Q: What does r²SCAN+U give for Zn3Mn2Ta4O16 (P1)?
A: The mean atoms-in-molecules (AIM) basin volume for Zn is 9.6 Å³, the mean atoms-in-molecules (AIM) basin volume for Mn is 8.2 Å³, the mean atoms-in-molecules (AIM) basin volume for Ta is 9.2 Å³ and the mean atoms-in-molecules (AIM) basin volume for O is 12.9 Å³.

Q: What does HSE06 give for TlRa2Cu2CmO7 (Pmm2)?
A: The theoretical band gap E_g is 2.09 eV.

Q: What does r2SCAN give for Hf3AuC (Pm-3m)?
A: The formation energy is -0.66 eV/atom.

Task: estimate the r²SCAN+rVV10 result for Ag2MnSiSe4 (Pmn21).
Answer: Ag 4d orbital occupancy per atom 9.9, occupied Ag 4d band centre relative to the VBM -3.37 eV, Mn 3d orbital occupancy per atom 5.3, occupied Mn 3d band centre relative to the VBM -3.05 eV, Si 3p orbital occupancy per atom 2.3 and Se 4p orbital occupancy per atom 4.8

Task: estimate the r²SCAN+rVV10 result for Y2ThUAs4 (P2/m).
Answer: total magnetic moment per atom 0.00 μB per atom

Q: What does r2SCAN give for Ba2Rh2Cu (Immm)?
A: The elastic tensor component C11 is 108 GPa, the elastic tensor component C12 is 47.7 GPa, the elastic tensor component C13 is 23.5 GPa, the elastic tensor component C22 is 66.6 GPa, the elastic tensor component C23 is 36.7 GPa and the elastic tensor component C33 is 82.0 GPa.

Q: What does r2SCAN give for Co2Rh3 (C2/m)?
A: The real dielectric function ε_1(633 nm) is -23 and the dielectric loss factor ε″ at 633 nm wavelength is 31.

Task: estimate the r²SCAN+rVV10 result for SrIn2As2 (P2_1/m).
Answer: mean atoms-in-molecules (AIM) basin volume for Sr 20.5 Å³, mean atoms-in-molecules (AIM) basin volume for In 24.9 Å³ and mean atoms-in-molecules (AIM) basin volume for As 34.0 Å³

Task: estimate the r2SCAN result for Ni12In3Sb (P4/mmm).
Answer: mean atoms-in-molecules (AIM) charge on Ni -0.16 e, mean atoms-in-molecules (AIM) charge on In 0.54 e and mean atoms-in-molecules (AIM) charge on Sb 0.35 e

Task: estimate the r²SCAN+rVV10 result for Y2RhBi (P2_1/m).
Answer: B_0 78 GPa

Task: estimate the r²SCAN+U result for SrMn(SeO3)2 (P21/c).
Answer: B_0 35 GPa

Q: What does r2SCAN give for Sr2Pt4ZnAs3 (P-4m2)?
A: The V_zz(Sr) is -0.46 ×10²¹ V/m², the electric field gradient asymmetry η at the strontium nucleus is 0.48, the absolute value of the nuclear quadrupole coupling constant of strontium is 3.39 MHz, the frequency of the uppermost Sr NQR line is 0.554 MHz, the V_zz(Zn) is 2.58 ×10²¹ V/m² and the electric field gradient asymmetry η at the zinc nucleus is 0.00.